[BLYP] Zn2CrGe2 (zinc chromium germanide) [#44] (remark: doubtful: it relaxed to a cell whose proportions differ from the given one's by over 8%): computed band gap = 0.00 eV
[r²SCAN] HfGeO4 [#115], in the HfZrO4 lattice: computed band gap = 0.46 eV